Within rev-vdW-DF2//r²SCAN+rVV10, the etch step *Ge + *OH + HF(g) → *Ge-F + H2O(g) (HF turning OH into H2O; once the site has reacted with 1 HF) on pristine rutile GeO₂(110) (surface unit cell of 1.07 nm²) (remark: not checked against measurements; sensitive to the slab's thickness) is found to have a pre-reaction adsorption energy, negative for a bound state of -0.50 eV, an overall reaction energy, separated reactants to separated products of 1.44 eV, an energy of the separated products relative to the separated reactants, at the most favourable site found of 0.26 eV and a final-state energy before desorption, relative to the separated reactants of -0.45 eV.